Li₂BiSbS₄ [P4/mmm], 1 + 1 superlattice / PBE / formation energy per atom -0.65 eV atom⁻¹
LaCo₂Ge₂ [I4/mmm] / PET-OMat-S (machine-learned potential) / mean atomic volume 17.3 Å³ per atom